At the r²SCAN level, a free-standing 1.17 nm thick (001) film of TaAs (space group I41md) (8 atomic layers, unlike faces with the top one Ta-terminated, with 8.4 F atoms/nm² adsorbed in an ordered layer on the top face, 300 K, current along the less conductive in-plane <100> axis, by projection on atomic spheres) shows a ballistic conductance projected onto layer 6 from the top (As), normalised to the total of 3.1 %, a ballistic conductance projected onto layer 7 from the top (Ta), normalised to the total of 13.9 % and a ballistic conductance projected onto layer 8 from the top (As), normalised to the total of 18.4 %.